Computed values

[harmonic transition-state theory on RPBE//rev-vdW-DF2] CH3NC(CH3)NC* → CH3CNCH3* + CN* on Cu(111): log10 of the forward rate constant in s⁻¹ (200 °C) = -3.3, log10 of the forward rate constant in s⁻¹ (300 °C) = -0.4, log10 of the forward rate constant in s⁻¹ (400 °C) = 1.7, log10 of the backward rate constant in s⁻¹ (300 °C, per site at unit coverages) = -0.1
[one-shot HSE06 on r²SCAN+rVV10 orbitals and geometries] a free-standing (001) film of 6 cation layers cut from monoclinic (P21/c) ZrO2, with 2 HF taken up on each face per 27 Å² cell (remark: not checked against measurements; sensitive to the arrangement of H): change in ionisation energy from the bare film (from the bulk band edge, mean of both faces) = -0.27 eV
[HSE06 hybrid DFT] selenium adatom defect on an unsupported 2H-WSe2 monolayer with 2% in-plane biaxial tensile strain (remark: not checked against measurements): formation energy when neutral (from solid Se) = 1.40 eV, formation energy when neutral (W-rich) = 2.36 eV, formation energy when neutral (Se-rich) = 1.40 eV
[r²SCAN+rVV10] single W atom on freestanding pristine monolayer MoTe2 in the 1H phase, where it lands (remark: this method missed its lab check): distance from the sheet's mid-plane = 3.40 Å
[PBEsol on r²SCAN geometries] added In atom in a-SiN:H (H content 20 at.%), charge +2, Fermi level at mid-gap, mean over cells' lowest sites (remark: not checked against measurements; the glass is a bond-switching model; the guest binds to a flaw of the glass in some cells): solution energy (against bulk In) = 3.10 eV, solution energy (against a free In atom) = 0.38 eV
[rev-vdW-DF2] CH2C(CH2)O/Pt(111): shortest bond from adsorbate C to surface Pt = 2.11 Å, shortest bond from adsorbate O to surface Pt = 2.12 Å, longest C-H bond length within the adsorbate = 1.10 Å, longest C-C bond length within the adsorbate = 1.47 Å, C-O bond length within the adsorbate = 1.30 Å
[HSE06 + a hydrogenic model with r²SCAN's band mass] indium gallium zinc oxide (ZnInGaO4) [R3m], Sn-for-In substitution (SnIn) (remark: the host's gap may be too narrow; this method missed its lab check): transition level above valence band (+1/0) = 3.01 eV, transition level below conduction band (+1/0) = 0.03 eV
[RPBE//rev-vdW-DF2] titanium tribromide (TiBr3) [R-3] (remark: not checked against measurements; has imaginary modes; open d shells are described poorly without a U): harmonic enthalpy of formation at 298 K (from solid Ti and Br2 gas at 1 bar) = -1.164 eV/atom